Calculated properties

1. Hf1 O4 Sn2 in P4_2/mbc: B3LYP C33 174.5 GPa, C44 27.38 GPa, VRH Poisson's ratio 0.315
2. ordered CuVSe1.5S1.5 in Pm, +1.5% uniaxial strain parallel to [001]: r²SCAN+D3(BJ) calculated VBM–CBM gap 0.00 eV
3. Co1 Fe5 Ni2 Pd2 in P4/mmm, +1% (001) biaxial strain: HISS net spin moment 2.03 μB per atom
4. Ti4InSnC2 in P-6m2: PBEsol lowest zone-center optical phonon frequency (negative if imaginary) 69.04 cm-1
5. ordered NiS0.5Se0.5 in P-4m2: PBEsol DOS within ~0.2 eV of EF 0.519 states/eV per atom, avg. Fermi velocity vF 1.922 10⁵ m/s
6. Cd4ZnHgSe5Te in Cm, -3% uniaxial strain along [001]: PBEsol energy difference ΔE with respect to the unstrained lattice 3.204 meV atom⁻¹, uniaxial tensile stress (negative in compression) -1.129 GPa
7. Si1 Ti2 in I4/mcm: r2SCAN cell volume per atom 15.4 Å^3/atom
8. Co4 Nb1 Ti1 in Pmma: r2SCAN (remark: doubtful) DOS within ~0.4 eV of EF 1.098 states/eV per atom, near-EF spin polarization -9.49 %, maximum local spin moment 1.556 μB, energy per atom referenced to the F-43m atomic arrangement -16.93 meV atom⁻¹